Calculated properties

## TaNbB2 (Amm2), (010) surface, 4.9 Å film
DFT-PBEsol results
vacuum work function: 4.1 eV

## Ru2FePb (Fm-3m)
DFT (r2SCAN) results
mean atomic volume: 15 Å3/atom

## orthorhombic PtGe, (100) surface, 11.4 Å thick film
DFT-PBEsol results
remark: doubtful: it includes the strain energy of another functional's geometry
surface energy: 1.5 J m-2

## CoNi (Fd$\bar{3}$m)
EAM (force field) results
mean atomic volume: 11 Å3/atom

## orthorhombic NiGe (Pnma), (001) surface, 11.5 Å thick film
BLYP results
vacuum work function: 3.9 eV

## Na2Li2TeSe (R3m), (11-20) surface, 9.4 Å film
HSE06@PBE results
theoretical electronic band gap: 3.0 eV

## Bi$_2$Te$_3$ (R$\bar{3}$m)
PBE+D3(BJ) results
unit cell dimension a: 4.378 Å
lattice parameter c: 30.20 Å
crystallographic density D$_x$: 7.957 g cm⁻³
mean nearest-neighbor separation: 3.100 Å
mean interlayer d-spacing: 10.07 Å
experiment: a = 4.383, c = 30.487 Å (293 K, maximum-melting composition, slightly Bi-rich), density 7.73 g/cm³ (298 K)

## L11 PtCu, (10$\bar{1}$0) surface, 6.3 Å thick film
PW91 results
vacuum work function: 5.2 eV